DFT results

| crystal | space group | method | compression modulus [GPa] |
|---|---|---|---|
| rhombohedral HfTiOS | R3m | MACE-MPA-0 (machine-learned potential) | 161 |
| tetragonal CuAl2PSe2 | I-4m2 | PET-OMat-S (machine-learned potential) | 70 |
| CaRhAl4Si2 | P4/mmm | GGA-PBEsol | 97 |
| rhombohedral Sc6YBiO12 | R-3 | GGA-PBEsol | 155 |
| AuAlSe2 | Pccm | rVV10 | 25 |
| monoclinic Cd2Zn4S2TeSe3 | C2 | GGA-PBEsol | 61 |
| tetragonal Zr2WIn | P4/mmm | r²SCAN | 129 |
| hexagonal LiCu6In | P-6m2 | HSE | 95 |
| tetragonal Mg4ZnSe5 | I-4m2 | GGA-PBEsol | 51 |
| Ti6CSb | R-3 | GGA-PBEsol | 132 |
| MgScY | I4mm | GGA-PBEsol | 45 |
| rhombohedral Sc4Au3 | R-3m | GGA-PBEsol | 93 |